{"formula": "beta-trisilicon tetranitride", "sg": "No. 176", "case": "H on the N site, 2c (on the threefold axis) N site, charge -2, H relaxed off the site, like an interstitial beside a vacancy, no free-carrier scattering, 1e20 defects/cm³, averaged over directions", "xc": "HSE06 (partly with r2SCAN force constants) + T-matrix and Boltzmann transport", "remark": "the same calculation in r2SCAN missed its lab check on dopants that give free carriers; the defect's scattering is probably a little low; this method makes the pure crystal's conductivity far too high; rough, as an atom is too loosely held to be harmonic", "lattice thermal conductivity at 300 K (free paths limited by boundaries to 20 nm) [W/(m K)]": 17.3, "lattice thermal conductivity at 300 K (free paths limited by boundaries to 100 nm) [W/(m K)]": 33.7, "lattice thermal conductivity at 300 K (free paths limited by boundaries to 1000 nm) [W/(m K)]": 60.7}
{"formula": "splitting of surface-bound CH₃C(CH₂)N into surface-bound CH₂C(CH₂)N and one hydrogen adatom on the nickel/silicon-terminated (010) face of NiSi (b the shortest axis, c the longest)", "xc": "harmonic transition-state theory on RPBE//rev-vdW-DF2", "log10 of the forward rate constant in s⁻¹ (200 °C)": 5.1, "log10 of the forward rate constant in s⁻¹ (300 °C)": 6.4, "log10 of the forward rate constant in s⁻¹ (400 °C)": 7.2, "log10 of the backward rate constant in s⁻¹ (300 °C, per site at unit coverages)": 6.4}